CsSr2O6I (R3) / DFT (PBEsol) (remark: doubtful: two programs disagree under PBEsol) / electron effective mass m* 0.63 m_0
Sr2Ag3In6 (10-10) (P-62m), film thickness 7.3 Å / PET-MAD-S 1.6 (machine-learned potential) / surface energy 0.79 J/m2